Computed values

* ScOI, atomically thin sheet: DFT (PBEsol) ionization potential 5.70 eV